We ran PBEsol+DMFT on NaLi2Rh3O6 (space group R-3) and found that its largest screened d-shell local moment in the paramagnetic phase is 0.034 μB and its largest instantaneous d-shell moment m_inst is 0.985 μB.